Calculated properties

Within r2SCAN+rVV10, lanthanum phosphide (La3P2) [P-3m1] is found to have a modulus of rigidity of 20.2 GPa, an E-modulus of 52.8 GPa, a Poisson's coefficient ν of 0.31, a crystal density of 5.00 g/cm3, an inverse volume compressibility of 44.9 GPa and a universal anisotropy factor A_U of 0.66.
Within r²SCAN, Ir2ZnGa intermetallic [P4/mmm] is found to have a modulus of rigidity of 109 GPa, an E-modulus of 284 GPa, a Poisson's coefficient ν of 0.31, a crystal density of 15.8 g/cm3, an inverse volume compressibility of 243 GPa and a universal anisotropy factor A_U of 0.11.